DFT results

According to HSE06 hybrid DFT, interstitial H near the interface of Si3N4 on the polar faces of Al0.25Ga0.75N (0.1 Å into the amorphous Si3N4 from interface 2, the N face, (000-1), of Al0.25Ga0.75N against Si3N4, bonded to 1 N at charge +1, bonded to 1 Si at charge -1) (remark: one site in one model; the H stays a proton, with its electrons on the stack's own atoms) has a net spin moment (charge state 0) of 1 μB, a length of the H atom's shortest bond, to N (charge state 0) of 1.023 Å, an intrinsic atomic orbital (IAO) charge of the H atom (charge state 0) of 0.31 e and a largest Hirshfeld spin of one atom, on Si (charge state 0) of 0.53 μB. According to HSE06 hybrid DFT, a V_O carrying 2 extra H atoms near the Al2O3/GaN(0001) heterointerface (4.8 Å from the Ga-face GaN (0001) interface (interface 1) into the amorphous Al2O3) (remark: one site in one model; the passivant doesn't stay bonded at the defect) has a net spin moment (charge state +3) of 1 μB and a largest Hirshfeld spin of one atom, on Al (charge state +3) of 0.37 μB. At the HSE06 hybrid DFT level, W substituting for Ga, with H added, near the a-Al2O3/a-InGa3Zn2O8 interface (6.4 Å into the a-InGa3Zn2O8 from interface 1) (remark: one site in one model) shows a net spin moment (charge state +4) of 0.00 μB. According to HSE06 hybrid DFT, C substituting for O, with H added, near the a-SiO2/a-InGaZnO4 interface (1.7 Å into the a-InGaZnO4 from interface 1) (remark: one site in one model) has a net spin moment (charge state +5) of 0.00 μB. According to r2SCAN meta-GGA, an added La atom in a-MgAl2O4 (q = +1, ensemble mean over amorphous models, lowest-energy site in each) (remark: a learned potential made the glass; charge or spin leaves the guest in some cells) has a net spin moment of 0.0 μB. At the HSE06 hybrid DFT level, a Si dangling bond (backed by three Si, a centre of the Pb family) with Al in place of the Si near the interface of SiO2 on (001)-oriented Si (structure model 3) (0.9 Å on the silicon side of interface no. 1) (remark: one site in one model) shows a net spin moment (charge state -1) of 1 μB, a length of the Al atom's shortest bond, to Si (charge state -1) of 2.392 Å, an intrinsic atomic orbital (IAO) charge of the Al atom (charge state -1) of -0.12 e and a largest Hirshfeld spin of one atom, on Al (charge state -1) of 0.51 μB. According to HSE06 hybrid DFT, a Si dangling bond (backed by two Si and one O) with added F near the interface of SiO2 on Si0.75Ge0.25(001) strained to Si (distance from interface 2 into the Si0.75Ge0.25: 0.8 Å) (remark: one site in one model) has a net spin moment (charge state 0) of 0.00 μB, a length of the F atom's shortest bond, to Si (charge state 0) of 1.595 Å and an intrinsic atomic orbital (IAO) charge of the F atom (charge state 0) of -0.54 e. At the HSE06 hybrid DFT level, interstitial C near the interface of amorphous Al2O3 on amorphous InGaZn4O7 (1.8 Å into the amorphous InGaZn4O7 from interface 1, bonded to 3 O at charge +4, bonded to 1 O + 2 Zn at charge 0) (remark: one site in one model) shows a net spin moment (charge state +1) of 1 μB, a length of the C atom's shortest bond, to O (charge state +1) of 1.198 Å, an intrinsic atomic orbital (IAO) charge of the C atom (charge state +1) of -0.27 e and a largest Hirshfeld spin of one atom, on C (charge state +1) of 0.39 μB. According to HSE06 hybrid DFT, carbon substituted for silicon near the interface of SiO2 with the (1-100) face of 4H-SiC (1.3 Å from interface 2 inside the 4H-SiC, coordinated by 3 C and 1 O) (remark: one site in one model) has a net spin moment (charge state +1) of 1 μB, a length of the C atom's shortest bond, to O (charge state +1) of 1.313 Å, an intrinsic atomic orbital (IAO) charge of the C atom (charge state +1) of 0.41 e and a largest Hirshfeld spin of one atom, on C (charge state +1) of 0.54 μB. According to HSE06 hybrid DFT, an N dangling bond (backed by two Si) with added H near the interface of SiO2 on Si3N4 (model 2) (5.1 Å into the a-Si3N4 from interface 1) (remark: one site in one model) has a net spin moment (charge state 0) of 0.00 μB. At the HSE06+D3(BJ) level, an O vacancy near the interface of amorphous Al2O3 on monolayer MoS2 (4.8 Å into the amorphous Al2O3 from interface 2, at a site bonded to 3 Al) (remark: one site in one model) shows a net spin moment (charge state +2) of 0.00 μB and a shortest distance across the vacancy, Al-Al (charge state +2) of 3.17 Å. At the HSE06 hybrid DFT level, nitrogen substituting for oxygen near the interface of amorphous Al2O3 on amorphous In3GaZn2O8 (interface 1, depth 0.1 Å into a-In3GaZn2O8, CN(Al) = 1, CN(Ga) = 1, CN(In) = 1) (remark: one site in one model; its depth differs with its charge) shows a net spin moment (charge state +3) of 2 μB, a length of the N atom's shortest bond, to O (charge state +3) of 1.225 Å, an intrinsic atomic orbital (IAO) charge of the N atom (charge state +3) of -0.18 e and a largest Hirshfeld spin of one atom, on N (charge state +3) of 1.01 μB.